Computed values

r2SCAN run on CuAu-ordered GaAlAs2 (space group P-4m2), interstitial Si, an ordered alloy finished: Bader charge of the Si atom (defect charge -1) = -0.54 e, Bader charge of the Si atom (defect charge -2) = -0.91 e